DFT results

compound & case & theory & remark & result \\
\hline
gas-phase reaction Y(NMe2)3 + NH3 → Y(NH2)(NMe2)2 + HNMe2 & - & PBE0-D3(BJ) & not checked against measurements; the saddle lies below the separated products; the reactants first form a complex; the barrier from the reactants' complex may be much higher & ΔH^‡ at 298 K for one step, referenced to isolated reactants -63.9 kJ mol⁻¹; ΔS^‡ of the elementary step at 298 K and 1 bar, vs. separated reactants -150 J/(mol K) \\
a-In–Ga–Zn–O with cation ratio In:Ga:Zn = 10:1:1 & O atom (bonded to 2 In, 1 Ga and 1 Zn; 3.99 Å from the defect) at interstitial H (charge -1; as a hydroxyl; nearest metals In at 2.6 Å, In at 2.7 Å, In at 2.7 Å, In at 2.8 Å and In at 2.9 Å) & HSE06 on r2SCAN geometries & such values missed their lab check; a learned potential made the glass; it may ionize in a larger cell; metals trap two of the electrons, and in HSE06 such forms are almost never as stable as charge +1 & C_Q (e²qQ/h) of ¹⁷O 3.78 MHz \\